DFT results

| formula | space group | system | theory | enthalpy of formation [eV/atom] | experiment |
|---|---|---|---|---|---|
| SnScBiO5 | Pna21 | - | r²SCAN+rVV10 | -2.4 | - |
| Mo4YN5 | Pm | - | r2SCAN | -0.8 | - |
| Hf2PtS5 | P1 | - | r²SCAN+rVV10 | -1.4 | - |
| Co2Ni | P-3m1 | - | r²SCAN+rVV10 | 0.0 | - |
| Mn7Li5O16 | P2/m | - | r²SCAN+U | -2.1 | - |
| SrMnWO6 | P-1 | - | r²SCAN+U | -2.4 | - |
| Ca2TiSe4 | C2/m | - | r2SCAN | -1.7 | - |
| TiGeMoS4 | P3 | - | r²SCAN+rVV10 | -1.0 | - |
| Sc2PdBaO6 | I4/mmm | - | r2SCAN | -2.5 | - |
| Fe8CaAs24 | Pm-3 | ISPIN = 1 | r2SCAN | -0.1 | - |
| half-Heusler SnCuMg | - | - | r2SCAN | -0.2 | - |
| Ru3TiB2 | Pnma | - | r2SCAN | -0.5 | - |
| PtLa2Ge2 | I41md | ISPIN = 1 | r2SCAN | -1.1 | - |
| NbIr2Ba3KO12 | R3m | - | r2SCAN | -2.1 | - |
| RuGa2O5 | Pc | - | r2SCAN | -1.7 | - |
| rutile hafnium(IV) oxide | P42/mnm | ISPIN = 1 | r2SCAN | -3.8 | HfO2 (phase not stated): formation enthalpy = -271.5 kcal/mol (298 K) |